Computed values

Calculations on corundum-type diindium trioxide (space group #167) ([1-100], [11-20] shear strain component = +6.75%) with HSE06 hybrid DFT yield an electron effective mass of 0.20 m_e. When unstrained In2O3 (Ia-3) is measured, the electron mass is 0.3 m_e (crystalline).
With GGA-PBEsol, we obtain for monoclinic yttrium sesquioxide (space group #12) an electron effective mass of 1.05 m_e.
With DFT-LDA, we obtain for C₄H₈N₁₀O₈ (space group #2) (under 3 GPa pressure) (remark: doubtful) an electron effective mass of 3.43 m_e.
With r2SCAN meta-GGA, we obtain for BeCuGaS3 (space group Cc) an electron effective mass of 0.28 m_e.
With r2SCAN meta-GGA, we obtain for lanthanum monosilicate (La₂SiO₅) (space group #15) ((001) in-plane biaxial strain of +1.5%) an electron effective mass of 0.78 m_e.
Calculations on BaSi₇P₁₀ (space group #1) (+1.6% equibiaxial strain in (001), other strain components zero) with GGA-PBEsol yield an electron effective mass of 0.35 m_e.
With GGA-PBEsol, we obtain for Cs₃SO₄H (space group #215) (uniaxial [111] strain of +1%) an electron effective mass of 0.52 m_e.
With HSE06 hybrid DFT, we obtain for CrFCl₂ (space group #71) ((001) in-plane biaxial strain of -1%) (remark: doubtful: the k-points may have missed a band edge, or a crossing of bands) an electron effective mass of 1.10 m_e.
Calculations on C₆H₂₈N₆S₆Si₂ (space group #2) with GGA-PBEsol (remark: doubtful) yield an electron effective mass of 2.12 m_e.
With GLLB-SC, we obtain for Si2CN4 (space group Aea2) (-1.5% biaxial strain in the (010) plane) an electron effective mass of 1.25 m_e.
With HSE06 hybrid DFT, we obtain for the lithium uranium oxide LiUO₃ (space group #167) an electron effective mass of 1.59 m_e.
With WC, we obtain for Y2Sc2InN5 (space group C2/m) (remark: doubtful) an electron effective mass of 0.32 m_e.
Calculations on CSe (space group #62) (under 1 GPa pressure) with r2SCAN+D3(BJ) yield an electron effective mass of 0.90 m_e.
With MGGAC, we obtain for Ga₄In₃AlAs₆Sb₂ (space group #6) an electron effective mass of 0.10 m_e.
With GGA-PBEsol, we obtain for the strontium bismuth tantalum oxide Sr₂BiTaO₆ (space group #38) (using the Ba₂BiTaO₆ cell parameters) an electron effective mass of 0.67 m_e.
With mBEEF, we obtain for ordered BCl₁.₅I₁.₅ (space group #174) an electron effective mass of 2.14 m_e.
With GGA-PBEsol, we obtain for the cesium potassium calcium phosphide CsKCa₂P₂ (space group #99) an electron effective mass of 0.29 m_e.
Calculations on Zn₄MgSTe₄ (space group #119) (uniaxial strain ∥ [110]: +4.5%, transverse dimensions constant) with r2SCAN meta-GGA yield an electron effective mass of 0.14 m_e.
With HSE06 hybrid DFT, we obtain for vacancy-ordered double perovskite Rb₂SeBr₆ (under 4 GPa pressure) an electron effective mass of 0.27 m_e.
With GGA-PBEsol, we obtain for Cd₃S₂Se (space group #160) an electron effective mass of 0.09 m_e.
With GGA-PBEsol, we obtain for the zinc gallium aluminum oxide Zn₄GaAlO₇ (space group #194) an electron effective mass of 0.23 m_e.
With r2SCAN meta-GGA, we obtain for ZnCdGeSe₄ (space group #82) ((001) in-plane biaxial strain of -3%) an electron effective mass of 0.17 m_e.
Calculations on W3MoS7Te (space group P3m1) with GFN1-xTB (tight binding) (remark: doubtful: it relaxed to a cell whose proportions differ from the given one's by over 8%) yield an electron effective mass of 0.89 m_e.
With DFT-LDA, we obtain for α-stannous selenide (remark: doubtful) an electron effective mass of 0.11 m_e.
Calculations on HgGe₂O₅ (space group #2) with r2SCAN+rVV10 yield an electron effective mass of 0.25 m_e.
With revTPSS, we obtain for ordered GeTe₀.₅S₁.₅ (space group #5) (uniaxial [010] strain of +1%) an electron effective mass of 0.47 m_e.
Calculations on Mg₃TeSe₂ (space group #71) ((010) in-plane biaxial strain of +1%) with GGA-PBEsol yield an electron effective mass of 0.25 m_e.
Calculations on B₂CS (space group #122) with mBEEF yield an electron effective mass of 0.36 m_e.
With vdW-DF-C09, we obtain for C₄₆H₅₄Si₂ (space group #2) (remark: doubtful: the cell isn't fully relaxed) an electron effective mass of 4.55 m_e.
Calculations on lutetium triiodide (LuI₃) (space group #176) with rev-vdW-DF2 (remark: doubtful: the differences between the cells may be largely numerical noise or rounding) yield an electron effective mass of 0.74 m_e.
With HSE06 hybrid DFT, we obtain for Mg4Zn2S3Te3 (space group P3m1) an electron effective mass of 0.22 m_e.
With GGA-PBEsol, we obtain for YCaPTe (space group #160) (remark: doubtful: the gap is so narrow that the bands may be inverted) an electron effective mass of 0.29 m_e.